First-principles data

β-cristobalite silicon dioxide (No. 122) (under biaxial strain of +1.2% in the (100) plane) was studied in non-SCC DFTB (tight binding), where its energy relative to the unstrained cell equals 1.491 meV/atom and its mean in-plane stress, positive in tension equals 1.400 GPa.

In3Pt7 (No. 12) (+1.6% [010] uniaxial strain) was studied in SevenNet-0 (machine-learned potential), where its energy relative to the unstrained cell equals 0.885 meV/atom and its uniaxial stress, positive in tension equals 1.041 GPa.

Within EAM (force field), MoW9Ta2 (No. 164) (under biaxial strain of -0.8% in the (11-20) plane) is found to have an energy relative to the unstrained cell of 3.356 meV/atom and a mean in-plane stress, positive in tension of -4.217 GPa.

Within r2SCAN, paraelectric barium monoaluminate (+2.4% [0001] uniaxial strain) is found to have an energy relative to the unstrained cell of 4.945 meV/atom and a uniaxial stress, positive in tension of 4.732 GPa.

Within PBEsol+D3(BJ), Be3Pb3S2Se4 (No. 8) (under uniaxial strain of +1.5% in the [010] direction, other dimensions fixed) is found to have an energy relative to the unstrained cell of 1.177 meV/atom and a uniaxial stress, positive in tension of 1.112 GPa.

Within PET-MAD-S 1.6 (machine-learned potential), BaSe2Mo2O11 (No. 36) (under biaxial strain of +0.75% in the (010) plane) is found to have an energy relative to the unstrained cell of 0.562 meV/atom and a mean in-plane stress, positive in tension of 0.789 GPa.

SnHgCu2SSe3 (No. 8) (-1.5% [001] uniaxial strain) was studied in vdW-DF-cx, where its energy relative to the unstrained cell equals 0.788 meV/atom and its uniaxial stress, positive in tension equals -0.683 GPa.

Within r2SCAN, CaPtO3 (Cmcm) (+1.5% shear strain between [100] and [010]) is found to have an energy relative to the unstrained cell of 0.757 meV/atom and a shear stress of 1.409 GPa.

Sb4Te3 (No. 166) (applied [11-20]–[0001] shear of +5.4%) was studied in PET-OMat-S (machine-learned potential), where its energy relative to the unstrained cell equals 4.732 meV/atom and its shear stress equals 0.833 GPa.

Within PBEsol, Zn3NaKO4 (No. 8) (under biaxial strain of +0.75% in the (001) plane) is found to have an energy relative to the unstrained cell of 0.397 meV/atom and a mean in-plane stress, positive in tension of 0.716 GPa.

Within r2SCAN, In3Ru (No. 136) (+1% [100] uniaxial strain) is found to have an energy relative to the unstrained cell of 0.835 meV/atom and a uniaxial stress, positive in tension of 1.203 GPa.

Within r2SCAN, HgLaSbS (No. 166) (under biaxial strain of -1.2% in the (0001) plane) is found to have an energy relative to the unstrained cell of 3.327 meV/atom and a mean in-plane stress, positive in tension of -1.512 GPa.

YGe2TaO8 (No. 119) (under uniaxial strain of +4.5% in the [001] direction, other dimensions fixed) was studied in CHGNet 0.3.0 (machine-learned potential), where its energy relative to the unstrained cell equals 27.81 meV/atom and its uniaxial stress, positive in tension equals 15.64 GPa.

V4W3 (I4/mmm) (+1.2% shear strain between [110] and [001]) was studied in PET-OMat-S (machine-learned potential), where its energy relative to the unstrained cell equals 0.269 meV/atom and its shear stress equals 0.463 GPa.

Within MACE-MPA-0 (machine-learned potential), Zn2MnSrBaAs2O2 (No. 107) (under biaxial strain of -0.5% in the (001) plane) is found to have an energy relative to the unstrained cell of 0.417 meV/atom and a mean in-plane stress, positive in tension of -0.716 GPa.

Within CHGNet 0.3.0 (machine-learned potential), Ca8Pd6CuAg (Fmm2) (-4.5% biaxial strain in the (100) plane, other dimensions held) is found to have an energy relative to the unstrained cell of 35.35 meV/atom and a mean in-plane stress, positive in tension of -5.970 GPa.

Within r2SCAN, PdSiTe (No. 29) (under biaxial strain of +3% in the (100) plane) is found to have an energy relative to the unstrained cell of 20.91 meV/atom and a mean in-plane stress, positive in tension of 4.948 GPa.

Within r2SCAN+D3(BJ), nevskite (bismuth monoselenide) (-0.75% [1-100] uniaxial strain) is found to have an energy relative to the unstrained cell of 0.147 meV/atom and a uniaxial stress, positive in tension of -0.330 GPa.

Within PET-OMAD-S (machine-learned potential), Ni4PtHf (No. 216) (applied [001]–[110] shear of +2.25%) is found to have an energy relative to the unstrained cell of 1.992 meV/atom and a shear stress of 2.329 GPa.

Within Stillinger-Weber (force field), cadmium(II) sulfide (No. 160) (under uniaxial strain of +3% in the [1-100] direction, other dimensions fixed) is found to have an energy relative to the unstrained cell of 7.920 meV/atom and a uniaxial stress, positive in tension of 3.359 GPa.

Within GFN1-xTB (tight binding), Ga2AlAs3 (Cmc21) (-0.5% uniaxial strain along [100]) is found to have an energy relative to the unstrained cell of 0.147 meV/atom and a uniaxial stress, positive in tension of -0.410 GPa.

AlIn4P4Sb (No. 44) (+3% biaxial (001) strain at constant perpendicular cell length) was studied in LAK, where its energy relative to the unstrained cell equals 19.15 meV/atom and its mean in-plane stress, positive in tension equals 3.689 GPa.

Within HSE06, niobium monoarsenide (No. 109) (applied [100]–[001] shear of +1.5%) is found to have an energy relative to the unstrained cell of 0.834 meV/atom and a shear stress of 1.192 GPa.

MoW3Si8 (No. 65) (+3.6% biaxial (010) strain at constant perpendicular cell length) was studied in PET-MAD-S 1.6 (machine-learned potential), where its energy relative to the unstrained cell equals 48.24 meV/atom and its mean in-plane stress, positive in tension equals 14.91 GPa.